When Ta2Ru2IrCo3 in C2/m is calculated with DFT (r2SCAN), the electron-phonon coupling constant λ is 0.366 and the electrons' mean free path at 300 K is 6.504 nm. We ran HISS on SnIn3AgAu in Pmm2 (remark: without LO-TO splitting) and found that its highest zone-center phonon frequency is 149 cm-1. We ran PET-OMat-S (machine-learned potential) on SnCu5 in R32 and found that its volume is 13.6 Å³/atom. We ran r2SCAN+SOC on Zn2Be2TeS3 in Pm and found that its mean electron effective mass is 0.33 m_e.